First-principles data

[ωB97X-D3(BJ)] AlH(CH3)2 + F → AlH(CH2)(CH3) + HF abstraction transition state in the gas phase, doublet PES: interatomic distance R(C-H) of the cleaving bond = 1.70 Å, C-H Mayer bond order (breaking bond) = 0.26, length of the developing fluorine–hydrogen bond = 1.02 Å, F–H Mayer bond order (forming bond) = 0.69
[ωB97X-D3(BJ)] homogeneous gas reaction Si(CH3)4 + CF3 → Si(CH2)(CH3)3 + CHF3 (abstraction route): R_C–H (reacting bond in reactant 1) = 1.10 Å, first-reactant Mayer bond order for the C–H bond that undergoes reaction = 0.93, C Hirshfeld charge (reaction site, first reactant) = -0.24 e